compound & symmetry & system & functional & remark & result \\
\hline
(110) VMnFeAl surface & F-43m, No. 216 & thickness t = 8.0 Å & vdW-DF2 & doubtful & average DOS within approximately ±0.2 eV of the Fermi level 0.949 states/eV per atom; spin polarization around the Fermi energy -30.91 %; maximum spin magnetic moment on a single atom 3.005 μB \\
Bi5SbTe8S & Cm, No. 8 & - & PBE0 & - & theoretical energy band gap 1.41 eV \\